First-principles data

| Compound | Symmetry | Case | Method | Remark | Result |
|---|---|---|---|---|---|
| RbAgHfTe<sub>3</sub> | #11 | - | DFT (PBE) | - | calculated band gap 0.32 eV |
| Hf<sub>2</sub>Zr<sub>2</sub>P<sub>4</sub>ICl<sub>3</sub> | - | freestanding sheet | DFT (r2SCAN) | doubtful | electron affinity 4.43 eV |
| Rh<sub>2</sub>SiGe | #26 | (010) surface, 6.4 Å thick film | DFT-LDA | - | work function 4.75 eV |
| Y<sub>2</sub>Sc<sub>2</sub>Si<sub>3</sub> | #187 | (11-20) surface, 9.4 Å thick film | DFT (PBE) | doubtful: it includes the strain energy of another functional's geometry | surface energy 1.08 J/m2 |
| TiSiC<sub>2</sub> | #156 | - | DFT (PBEsol) | - | calculated widest gap near the Fermi level 0.795 eV; calculated gap between filled and empty levels 0.795 eV |
| Ti2NbVO8 | P1 | Zr substituting for Ti (site 2 of 2), 1 in 6 | revPBE | doubtful: it includes the strain energy of another functional's geometry | substitution energy -1.06 eV |
| trigonal vanadium chromium molybdenum nitride VCrMo2N4(11-20) surface | P-3m1 | 5.6 Å thick layer | DFT (PBE) | doubtful | calculated band gap 0.00 eV |
| titanium monosulfide | #187 | (11-20) surface, 9.8 Å thick film | DFT (PBE) | - | surface energy 1.65 J/m2 |
| TiSnSe<sub>4</sub> | #74 | - | DFT (PBEsol) | - | density of states within about 0.4 eV of the Fermi level 0.372 states/eV per atom |
| In<sub>4</sub>AlGaP<sub>6</sub> | #1 | - | PBE+D4 | - | hole mass (harmonic mean over directions) 0.188 m_e |
| AlGaN<sub>2</sub> | #8 | - | DFT (PBE) | - | formation energy -0.91 eV/atom |
| Pb3Se2Te | Immm | (001) surface, 13.2 Å film | DFT (r2SCAN) | - | mean distance to the nearest neighbour 2.941 Å; distance between the film's outermost nuclei 11.17 Å; shortest distance between two atoms 2.889 Å |
| B20 RuGe | - | neutral Ru vacancy, Ge-rich limit, 32-atom supercell | DFT (PBE) | - | formation energy 0.15 eV |
| ZrTiCoSi<sub>2</sub> | #119 | substitutional Nb on the Zr site, sublattice concentration 1/5 | DFT (PBEsol) | - | lattice constant a 3.719 Å; lattice constant c 10.69 Å; mean distance from the doped site to its 16 nearest neighbours 3.055 Å; change in volume per atom -1.131 % |
| HfMoN<sub>2</sub> | #187 | - | DFT (PBEsol) | - | volume 10.7 Å³/atom |
| InGaAlSbAs<sub>2</sub> | #6 | - | DFT (r2SCAN) | - | volume 26.7 Å³/atom |
| NbSiC<sub>2</sub> | #156 | - | AM05 | - | density of states within about 0.4 eV of the Fermi level 0.365 states/eV per atom |
| Be<sub>2</sub>CdZnTe<sub>3</sub>Se | #8 | (010) surface, 8.2 Å thick film | DFT (r2SCAN) | doubtful: it includes the strain energy of another functional's geometry | surface energy 0.33 J/m2 |
| Al3GaO6 | R3 | neutral Ga-on-Al antisite (site 2 of 3), 40-atom cell, from the pure elements | DFT (PBEsol) | - | formation energy 3.06 eV |
| HfRe<sub>2</sub> | #194 | neutral Re-on-Hf antisite defect, Re-rich limit, 36-atom supercell | PET-OMat-S (machine-learned potential) | - | formation energy 1.21 eV |
| orthorhombic yttrium nickelate | - | neutral O vacancy (4-fold site), 40 atoms/cell | DFT (PBE) | - | largest spin moment on one atom 1.002 μB |
| L12 AgAu<sub>3</sub> | - | - | DFT (PBE) | - | density of states within about 0.4 eV of the Fermi level 0.285 states/eV per atom; shear modulus (Hill average) 23.42 GPa; Young's modulus (Hill average) 66.19 GPa; energy of mixing from Au and Ag in the Fm-3m structure -46.38 meV/atom |
| K<sub>3</sub>MgCd<sub>2</sub>F<sub>9</sub> | #164 | - | DFT (PBEsol) | doubtful | hole mass (harmonic mean over directions) 1.981 m_e |
| Si<sub>2</sub>CSn | #8 | - | DFT (r2SCAN) | - | volume 17.3 Å³/atom |